{"formula": "Rb3Lu(PO4)2 (rubidium lutetium double phosphate)", "sg": "P-3m1", "xc": "r2SCAN meta-GGA", "P–O nearest-neighbor distance [Å]": 1.52, "Lu–O nearest-neighbor distance [Å]": 2.20, "Rb–O nearest-neighbor distance [Å]": 2.72}
{"formula": "Nb5SrO8", "sg": "P4/m", "xc": "r2SCAN meta-GGA", "Nb–O nearest-neighbor distance [Å]": 2.06, "Sr–O nearest-neighbor distance [Å]": 2.84}
{"formula": "Ba3AgPdO6", "sg": "R-3c", "xc": "r2SCAN meta-GGA", "Pd–O nearest-neighbor distance [Å]": 2.02, "Ag–O nearest-neighbor distance [Å]": 2.40, "Ba–O nearest-neighbor distance [Å]": 2.69}
{"formula": "HgCd4O5", "sg": "C2/m", "xc": "r2SCAN meta-GGA", "Cd–O nearest-neighbor distance [Å]": 2.33, "Hg–O nearest-neighbor distance [Å]": 2.40}
{"formula": "Cu2CaO2", "sg": "I41/amd", "xc": "r2SCAN meta-GGA", "Cu–O nearest-neighbor distance [Å]": 1.84, "Ca–O nearest-neighbor distance [Å]": 2.27}
{"formula": "Sc2Gd2BaO7", "sg": "P42/mnm", "xc": "r2SCAN meta-GGA", "Sc–O nearest-neighbor distance [Å]": 2.05, "Gd–O nearest-neighbor distance [Å]": 2.20, "Ba–O nearest-neighbor distance [Å]": 2.72}
{"formula": "V3ScO9", "sg": "C2/c", "xc": "r2SCAN meta-GGA", "V–O nearest-neighbor distance [Å]": 1.65, "Sc–O nearest-neighbor distance [Å]": 2.09}
{"formula": "orthorhombic Ni2BaP4", "xc": "r2SCAN meta-GGA", "Ni–P nearest-neighbor distance [Å]": 2.18, "Ba–P nearest-neighbor distance [Å]": 3.31}